First-principles data

hexagonal Y₃CuAl₃Sn₂ in No. 189 by r2SCAN -> Sn 5s orbital occupancy per atom 1.2, barycentre of the filled part of the Sn 5s band referenced to the Fermi energy -7.98 eV, Sn 5p orbital occupancy per atom 3.0, barycentre of the filled part of the Sn 5p band referenced to the Fermi energy -2.76 eV